DFT results

Ga2CuAgSe4 [I-4, #82]; r²SCAN; electrons per atom (filled shells, Ga 4p) 1.7; electrons per atom (filled shells, Se 4p) 4.6; band centre from the valence band top (filled shells, Se 4p) -3.47 eV
Ir2SrAs2 [I4/mmm, #139]; r²SCAN; electrons per atom (filled shells, Ir 5d) 7.9; band centre from the Fermi level (filled shells, Ir 5d) -3.64 eV; electrons per atom (filled shells, As 4s) 1.7; band centre from the Fermi level (filled shells, As 4s) -12.30 eV; electrons per atom (filled shells, As 4p) 3.7; band centre from the Fermi level (filled shells, As 4p) -4.91 eV
V3FeO8 [C2, #5]; r²SCAN+U; electrons per atom (filled shells, Fe 3d) 5.7; band centre from the valence band top (filled shells, Fe 3d) -7.27 eV; electrons per atom (filled shells, V 3d) 3.0; band centre from the valence band top (filled shells, V 3d) -5.03 eV; electrons per atom (filled shells, O 2p) 4.9; band centre from the valence band top (filled shells, O 2p) -4.72 eV
Ag4Zn2Ga [Cmmm]; r²SCAN; electrons per atom (filled shells, Ag 4d) 9.8; band centre from the Fermi level (filled shells, Ag 4d) -4.99 eV; electrons per atom (filled shells, Zn 3d) 10; band centre from the Fermi level (filled shells, Zn 3d) -7.70 eV; electrons per atom (filled shells, Ga 4s) 1.5; band centre from the Fermi level (filled shells, Ga 4s) -6.78 eV